At the r2SCAN meta-GGA level, Ni2ZnB (C2/m) shows a heat of formation of -0.28 eV/atom.
According to r2SCAN meta-GGA, orthorhombic intermetallic TiCuZnSn (Pmmm, orthorhombic) has a heat of formation of -0.20 eV/atom.
At the r2SCAN meta-GGA level, HoCo4B4 (P42/nmc) shows a heat of formation of -0.45 eV/atom.
According to r2SCAN meta-GGA, tetragonal La₂ScAlO (lanthanum scandium aluminum oxide) (P4/mmm, tetragonal) has a heat of formation of -1.44 eV/atom.
At the r2SCAN meta-GGA level, NASICON-type CsZr₂P₃O₁₂ shows a heat of formation of -2.97 eV/atom.
At the r2SCAN meta-GGA level, orthorhombic Cs₄U₂V₂O₁₃ (cesium uranium vanadium oxide) (Pmmn, orthorhombic) shows a heat of formation of -2.85 eV/atom.
According to r2SCAN+rVV10, rhombohedral K₄CrNp₃S₈ (potassium chromium neptunium sulfide) (R3̄m, rhombohedral) has a heat of formation of -1.73 eV/atom.
According to r2SCAN meta-GGA, tetragonal intermetallic AgAu₆Zn₄ (I4̄2m, tetragonal) has a heat of formation of -0.10 eV/atom.
At the r2SCAN meta-GGA level, TiMo3 (Immm) shows a heat of formation of -0.13 eV/atom.
At the r2SCAN meta-GGA level, cubic Li₂PtSb (lithium platinum antimonide) (F4̄3m, cubic) shows a heat of formation of -0.73 eV/atom.
At the r2SCAN meta-GGA level, tetragonal CdBa₂S₂F₂ (P4̄m2, tetragonal) shows a heat of formation of -2.71 eV/atom.
At the r2SCAN+rVV10 level, triclinic C₁₈H₁₀ClN₃O₃ (P1̄, triclinic) shows a heat of formation of -0.05 eV/atom.
According to r2SCAN+rVV10, BaScBi (I4/mmm) has a heat of formation of -0.83 eV/atom.
At the r2SCAN meta-GGA level, rhombohedral intermetallic ScPd₂Zn₉ (R3̄m, rhombohedral) shows a heat of formation of -0.29 eV/atom.
At the r2SCAN meta-GGA level, rhombohedral Na₄CeNp₃S₈ (sodium cerium neptunium sulfide) (R3̄m, rhombohedral) shows a heat of formation of -1.97 eV/atom.
According to r2SCAN meta-GGA, triclinic Ho₃AuO₆ (holmium gold oxide) (P1̄, triclinic) has a heat of formation of -3.06 eV/atom.
According to r2SCAN meta-GGA, tetragonal intermetallic Y₄Sc (I4/mmm, tetragonal) has a heat of formation of 0.07 eV/atom.
At the r2SCAN meta-GGA level, monoclinic RhIrGe₄ (rhodium iridium germanide) (C2/c, monoclinic) shows a heat of formation of -0.25 eV/atom.
According to r2SCAN meta-GGA, ScRh2Sb (I4/mmm) has a heat of formation of -0.86 eV/atom.
According to r2SCAN meta-GGA, orthorhombic intermetallic La₂NiSn₃ (Pmm2, orthorhombic) has a heat of formation of -0.69 eV/atom.
According to r2SCAN meta-GGA, La12Co6Te (Im-3) has a heat of formation of -0.17 eV/atom.
At the r2SCAN+rVV10 level, C19H13IN2O2 (P21) shows a heat of formation of -0.08 eV/atom.
At the r2SCAN meta-GGA level, orthorhombic NiRhVS₄ (nickel rhodium vanadium sulfide) (Imma, orthorhombic) shows a heat of formation of -0.79 eV/atom.
According to r2SCAN+rVV10, monoclinic Y₄CP (C2/c, monoclinic) has a heat of formation of -0.77 eV/atom.
At the r2SCAN meta-GGA level, monoclinic Cr₂Ta₄C₃P₃ (C2/c, monoclinic) shows a heat of formation of -0.63 eV/atom.
At the r2SCAN meta-GGA level, Sr2CuH6 (I4/mmm) shows a heat of formation of -0.42 eV/atom.
According to r2SCAN meta-GGA, Y3Rh9Ga3Si2 (P-62m) has a heat of formation of -0.94 eV/atom.
According to r2SCAN meta-GGA, Sr2SnGe (P21/m) has a heat of formation of -0.74 eV/atom.
At the r2SCAN+rVV10 level, monoclinic Ba₂OAtF (C2/m, monoclinic) shows a heat of formation of -3.02 eV/atom.
At the r2SCAN meta-GGA level, Ag3RuO3F3 (R3) shows a heat of formation of -1.04 eV/atom.
At the r2SCAN+U level, trigonal InGaUBr₆ (indium gallium uranium bromide) (P3̄1c, trigonal) shows a heat of formation of -1.19 eV/atom.
At the r2SCAN+rVV10 level, Cs2PbCl3F (Immm) shows a heat of formation of -2.17 eV/atom.